Calculated properties

ruthenium germanide Ru$_2$Ge (space group Pnma), (013)-oriented surface / r2SCAN / work function 4.74 eV
BiInS (space group C2/m) / r2SCAN+rVV10 / formation energy -0.43 eV per atom
strontium cadmium vanadium oxide Sr$_{11}$CdV$_{24}$O$_{72}$ (space group Pm) / r2SCAN / magnetic moment 0.00 μB per atom
zirconium palladium silicide Zr$_3$Pd$_{15}$Si$_2$ (space group P4/mmm) / r2SCAN / volume 16.1 Å³ per atom